{"formula": "YScIn2N4", "sg": "Pm", "xc": "DFT (PBEsol)", "CBM effective mass [m0]": 0.24}
{"formula": "In3PAsSb", "sg": "Imm2, #44", "xc": "PBEsol+D3", "volume [A^3/atom]": 29}
{"formula": "In3AuSn", "sg": "Cm", "case": "-1.2% biaxial strain in the (001) plane", "xc": "DFT (PBEsol)", "lattice constant a [angstrom]": 21.85, "lattice parameter b [angstrom]": 3.455, "c-axis lattice parameter [angstrom]": 3.162, "volumetric mass density [g/cc]": 9.214, "average nearest-neighbor distance [angstrom]": 2.986, "shortest Sn–X distance (X in the first shell) [angstrom]": 3.104}
{"formula": "GeBiSb3S7", "sg": "P3m1, #156", "case": "at 1 GPa", "xc": "r2SCAN+rVV10", "computed direct band gap [eV]": 0.531}
{"formula": "Hf5S2Se8", "sg": "P-3m1", "case": "+3% biaxial strain in the (0001) plane, other dimensions held", "xc": "PBE+D3(BJ)", "mean in-plane stress σ∥ (positive = tensile) [GPa]": 4.008}
{"formula": "LaFe2P2", "sg": "I4/mmm, #139", "xc": "DFT (PBE)", "density of states within about 0.2 eV of the Fermi energy [states/eV per atom]": 0.750, "free-carrier plasma energy averaged over all directions [eV]": 3.893, "in-plane Drude plasma frequency [eV]": 3.479, "ħω_p,c [eV]": 4.612, "orientationally averaged ρλ figure of merit [10⁻¹⁶ Ω m²]": 11.66, "resistivity–mean free path product in the basal plane [10⁻¹⁶ Ω m²]": 14.81}
{"formula": "Co4NiSi10", "sg": "I4/m, #87", "case": "-1.5% biaxial strain in the (001) plane", "xc": "PET-OMat-S (machine-learned potential)", "elastic strain energy [meV per atom]": 3.856, "mean in-plane stress σ∥ (positive = tensile) [GPa]": -3.145}
{"formula": "Co2CuAl2", "sg": "I4/mmm, #139", "xc": "SevenNet-l3i5 (machine-learned potential)", "compression modulus [GPa]": 163}
{"formula": "Ta2CrN3", "sg": "P-6m2, #187", "case": "at 4 GPa", "xc": "DFT-LDA", "lattice constant a [angstrom]": 2.844, "c-axis lattice parameter [angstrom]": 8.175, "volumetric mass density [g/cc]": 13.22, "average nearest-neighbor distance [angstrom]": 2.115}
{"formula": "CsSrF3", "sg": "Pm-3m", "xc": "DFT (PBE)", "remark": "doubtful; without LO-TO splitting", "highest Γ-point phonon frequency [cm-1]": 338}
{"formula": "kyanite (Al2SiO5)", "case": "at 1.5 GPa", "xc": "mBJ", "harmonic average of the effective mass of holes over crystal directions [m0]": 2.696}
{"formula": "TlAlSSe", "sg": "P4/mmm, #123", "xc": "PET-OMat-S (machine-learned potential)", "lowest zone-center optical phonon frequency (negative if imaginary) [cm-1]": -196.5}